- BP [F-43m], (100) surface, 18.1 Å slab, cut between atomic planes 1.13 Å apart, with P outermost on one side and B on the other, reconstructed in a cell of 3.21 × 6.41 Å: DFT (r2SCAN) (remark: may depend on the slab's thickness) vacuum work function (on the side cut with P outermost) 5.81 eV, vacuum work function (on the side cut with B outermost) 4.22 eV
- (40-41) Co surface [P6$_{3}$/mmc], non-reconstructed, misoriented from (10-10), terraces capped by a narrowly spaced plane pair, energetically preferred edge termination at the PBEsol level, its lowest-coordination site being Co with 8 nearest neighbors: DFT (PBEsol) (remark: not checked against measurements) vacuum work function 4.86 eV; vs experiment: Co (phase not stated): work function 5 eV (typical literature value)
- CoSi$_{2}$ [Fm-3m], cleavage along a (111) plane doped with F at Si sites, fluorite prototype, 2.05 F/nm² or 1 per 4 primitive cells in the plane, uncharged cell, cleavage between planes with d = 1.53 Å, Si outermost on both fracture surfaces, F on the surface once the cleaved slab is relaxed: DFT (r2SCAN) vacuum work function (of the face with F) 5.14 eV
- (210) Ir surface [Fm-3m], surface relaxed with 1×1 periodicity, 15.5 Å slab terminated at a 0.86 Å interplanar gap: DFT (r2SCAN) vacuum work function 5.03 eV; vs experiment: Ir (fcc, Fm-3m): work function 5 eV (single crystal, (210) face, field emission)
- (10-10) MoP surface [P-6m2], WC-type structure, 16.8 Å slab, cut between atomic planes 1.87 Å apart, with P outermost on one side and Mo on the other, reconstructed in a cell of 6.36 × 6.47 Å: DFT (r2SCAN) (remark: r2SCAN probably overstates the clean faces' magnetism) vacuum work function (on the side cut with P outermost) 5.39 eV, vacuum work function (on the side cut with Mo outermost) 4.94 eV
- Al(111) surface alloy with 25 at.% Ir in the outermost layer: DFT (PBEsol) (remark: the added element's arrangement is assumed) vacuum work function 4.18 eV
- Mo [Im-3m], cleavage along a (100) plane doped with Be at Mo sites, 2.52 Be atoms/nm² (1 per 4 primitive surface cells), charge-neutral supercell, cleaved between atomic layers 1.58 Å apart, Be on the relaxed cleavage surface: DFT (r2SCAN) (remark: r2SCAN probably overstates the clean faces' magnetism) vacuum work function (of the face with Be) 3.62 eV
- (11-20) Bi surface [R-3m], A7 structure, 15.9 Å slab, relaxed in the 1×1 cell, cut between atomic planes 2.27 Å apart: DFT (r2SCAN) (remark: may depend on the slab's thickness) vacuum work function 4.29 eV; vs experiment: Bi (rhombohedral, R-3m): work function 4.4 eV (photoelectric)
- IrAl3 [P63/mmc], (0001) surface, Na3As-type structure, 15.5 Å slab, with a stepped cut in a cell of 8.53 × 8.53 Å at 60°: DFT (r2SCAN) (remark: r2SCAN probably overstates the clean faces' magnetism; may depend on the slab's thickness) vacuum work function (the lower of its 2 distinct values) 3.78 eV, vacuum work function (the higher of its 2 distinct values) 4.75 eV
- (001) Mo$_{2}$C surface [Pbcn], ζ-Fe2N-type structure, axes a < c < b, 15.6 Å slab, relaxed in the 1×1 cell, a cut that shares one atomic plane's atoms between the two sides, with C outermost on both sides: DFT (r2SCAN) vacuum work function 5.05 eV; vs experiment: Mo2C (phase not stated): work function 4.74 eV
- MoSi2 [I4/mmm], cleavage through a sheet of Co on Mo sites in the (001) plane, C11b structure, 2.44 Co per nm² or 1 per 4 primitive cells of the plane, neutral cell, cut between atomic planes 1.33 Å apart, with Si outermost on both sides, with Co on the relaxed surface after cleaving: DFT (r2SCAN) vacuum work function (of the face with Co) 4.84 eV
- (221) TiN surface [Fm-3m], unreconstructed, vicinal to Ti-terminated (111), second-lowest-energy step-edge termination (PBEsol, midway chemical potentials), least-coordinated atom Ti with 2 neighbours, deficit of 0.33 N atoms per period relative to bulk and terraces: RPBE on rescaled PBEsol geometries (remark: not checked against measurements) vacuum work function 3.81 eV; vs experiment: TiN (Fm-3m): work function 3.75 eV
- NiGa [Pm-3m], (110) surface, 16.3 Å slab, relaxed in the 1×1 cell, cut between atomic planes 2.03 Å apart, with Ni and Ga outermost on both sides: DFT (r2SCAN) vacuum work function 4.81 eV
- (523) W surface [Im-3m], non-reconstructed, misoriented from the (211) plane: DFT (PBEsol) (remark: not checked against measurements) vacuum work function 4.46 eV; vs experiment: W (Im-3m): work function 4.6 eV